First-principles data

Compound, System, Functional, Remark, Nuclear quadrupole coupling constant C_Q of ¹⁷O [MHz]
a-InGaZnO4, "O atom (bonded to 1 In and 2 Zn; 3.64 Å from the defect) at an O vacancy holding one H (charge -1; as H on metal; the missing O was bonded to 2 Ga and 2 Zn; nearest metals Zn at 2.0 Å, Ga at 2.0 Å, Zn at 2.0 Å, Ga at 2.4 Å and Zn at 3.3 Å)", LAK on r²SCAN geometries, "such values missed their lab check; a learned potential made the glass; metals trap two of the electrons, and in HSE06 such forms are almost never as stable as charge +1", 4.86